Simulation summary

1. Y3Co2Ga (space group P4/mmm), on the lattice of Sc3Co2Ga: HSE03 (remark: without LO-TO splitting) maximum zone-center phonon frequency (no LO-TO splitting) 231 1/cm
2. Cd$_2$MgSeTe$_2$ (space group Imm2): DFT-r2SCAN (remark: without LO-TO splitting) maximum zone-center phonon frequency (no LO-TO splitting) 266 1/cm
3. Ti5Ir (space group Cmmm): DFT-PBEsol (remark: without LO-TO splitting) maximum zone-center phonon frequency (no LO-TO splitting) 269 1/cm
4. Al$_2$CuTa (space group P4/mmm): DFT (LDA) (remark: without LO-TO splitting) maximum zone-center phonon frequency (no LO-TO splitting) 386 1/cm
5. GaH$_2$K (space group Cmcm): DFT-PBEsol (remark: without LO-TO splitting) maximum zone-center phonon frequency (no LO-TO splitting) 1606 1/cm
6. MoNi (space group Pmma), +6.75% shear strain between [001] and [100]: PET-MAD-S 1.6 (machine-learned potential) (remark: without LO-TO splitting) maximum zone-center phonon frequency (no LO-TO splitting) 278 1/cm
7. Na2Fe2OSe2 (space group I4/mmm): DFT-r2SCAN (remark: without LO-TO splitting) maximum zone-center phonon frequency (no LO-TO splitting) 449 1/cm
8. aluminum monoxycarbide (Al$_2$CO) (space group R$\bar{3}$m): PET-OMAD-S+D3(BJ) (machine-learned potential) (remark: without LO-TO splitting) maximum zone-center phonon frequency (no LO-TO splitting) 775 1/cm